Q: What does r2SCAN give for ErSb on top of ZnS(110)?
A: The energy per unit interface area is -0.72 J m-2.

Task: estimate the r2SCAN+rVV10 with HSE06 band edges result for In(101) on LaGaO3(120) (orthorhombic perovskite structure).
Answer: electron injection barrier 2.03 eV

Q: What does r2SCAN with HSE06 band edges give for La5Si3 on Si(001), with segregated N (remark: this method failed its lab check)?
A: The electron injection barrier is 0.32 eV and the hole injection barrier is 0.80 eV.

Q: What does r2SCAN+rVV10 with HSE06 band edges give for a PtS₂/InSe van der Waals heterostructure (remark: this method failed a lab check: barrier for holes)?
A: The band offset VBM(InSe) − VBM(PtS₂) is 0.407 eV.

Task: estimate the r2SCAN+rVV10 result for Ag(001) on Bi2O3(010) (bismite structure) (remark: this method failed a lab check: a work of adhesion's change between two substrates).
Answer: work of separation 0.65 J m-2, work of adhesion (capped at twice the metal surface energy) 0.65 J m-2 and contact angle 120 deg

Q: What does r2SCAN+rVV10 with HSE06 band edges give for an I4/mmm VNi₃(101)/Fd3̄m La₂Zr₂O₇(110) Schottky contact (remark: this method failed a lab check: a barrier's change between two metals on one substrate)?
A: The electron injection barrier is 1.30 eV and the hole injection barrier is 4.25 eV.

Q: What does r2SCAN give for S_Ge or S_Si at the Si₀.₅Ge₀.₅/Si(001) interface (0.84×10¹⁴ per cm²) (remark: the alloy is an ordered stand-in)?
A: The segregation energy from bulk Si is -0.02 eV and the segregation energy from bulk Si₀.₅Ge₀.₅ is -0.05 eV.

Task: estimate the a dielectric-dependent hybrid with spin–orbit coupling result for the junction between PbZrₓTi₁₋ₓO₃ (x = 0.75) and PbSnO₃, strained to PbSnO₃ (001).
Answer: band offset VBM(PbZr₀.₇₅Ti₀.₂₅O₃) − VBM(PbSnO₃) 0.319 eV, computed bandgap of PbZr₀.₇₅Ti₀.₂₅O₃ 3.182 eV and computed bandgap of PbSnO₃ 3.003 eV

Task: estimate the r2SCAN+rVV10 with HSE06 band edges result for P-31m Ta2N(11-2-1) on P42/mnm MnO2(100) (remark: this method failed a lab check: a barrier's change between two metals on one substrate).
Answer: electron injection barrier 0.19 eV and hole injection barrier 1.59 eV

Task: estimate the r2SCAN with HSE06 band edges result for ScSi on top of Ge(110).
Answer: electron injection barrier 0.44 eV and hole injection barrier 0.21 eV

Task: estimate the r2SCAN+rVV10 with dielectric-dependent hybrid r2SCAN band edges result for a F4̄3m GaSb(110)/F4̄3m CuI(110) stack (remark: not checked against measurements).
Answer: band offset VBM(GaSb) − VBM(CuI) 1.08 eV and band offset CBM(GaSb) − CBM(CuI) -1.28 eV

Task: estimate the r2SCAN result for ZrSi on top of Si(110), with Ge segregation.
Answer: energy per unit interface area 1.36 J m-2

Q: What does r2SCAN give for PdPb₂ on top of 4H-SiC(0001)?
A: The energy per unit interface area is 1.50 J m-2.

Task: estimate the r2SCAN with HSE06 band edges result for C₄₉-TiSi₂ on top of Si(110), with B segregation (remark: this method failed its lab check).
Answer: electron injection barrier 0.56 eV and hole injection barrier 0.56 eV

Q: What does r2SCAN+rVV10 with HSE06 band edges give for a Pm3̄m ScAl₃(110)/F4̄3m BN(110) Schottky contact (remark: this method failed a lab check: a barrier's change between two metals on one substrate)?
A: The electron injection barrier is 2.48 eV and the hole injection barrier is 3.31 eV.

Task: estimate the r2SCAN+rVV10 with HSE06 band edges result for a Fm3̄m BaF₂(111)/Fm3̄m RbI(100) stack.
Answer: band offset VBM(BaF₂) − VBM(RbI) -3.10 eV and band offset CBM(BaF₂) − CBM(RbI) 1.13 eV